initially unpassivated InP(110) with chlorine adsorbed to an areal density of 10.9 atoms/nm², 1.47 nm² cell
functional: r2SCAN+rVV10
remark: a rebuilt layer, which a real surface needn't reach; from a provisional projection
pre-modification mean ICOHP of the back bonds to P that survive, at surface In that becomes bonded to 1 added Cl: -4.35 eV
post-modification mean ICOHP of surviving back bonds to P at surface In bonded to 1 added Cl: -4.62 eV

zinc-blende BP (F-43m), F on P's site, charge +1, 1 unpaired electron, F relaxed off the site
functional: GGA-PBEsol
remark: from a small supercell, whose images affect the defect strongly
shortest F–B distance among the neighbors of F and of its initial site: 1.47 Å
stretching constant k(F–B) for the nearest B among atoms neighboring F or its starting site: 12.1 eV/Å²
F–B distance for the 2nd to 3rd nearest B atoms among the neighbors of F and of its initial site: 2.44 Å
k_stretch(F–B) for the 2nd–3rd nearest B neighbouring F or its starting site: -0.7 eV/Å²
interatomic distance between F and the 4th nearest of the boron atoms neighboring it or its starting position: 2.47 Å
F–B stretching force constant for the 4th nearest B among the neighbors of F and of its initial site: -0.4 eV/Å²